Simulation summary

- the reaction NH3* → NH2* + H* on Ir(211) precovered with 1.6 acac per nm², 1.82 nm² cell, acac: acetylacetonate: rev-vdW-DF2 (remark: the layer has a lower arrangement that the search missed; counts from the reactant's rearranged layer; the search may have missed a lower arrangement of the layer) length of the breaking N-H bond in the transition state 1.41 Å, magnitude of the TS imaginary frequency with the slab atoms held fixed 1142 cm^-1, net charge on the adsorbate at the saddle point (Bader partitioning) -0.01 e, zero-point energy contribution to the forward activation barrier -0.19 eV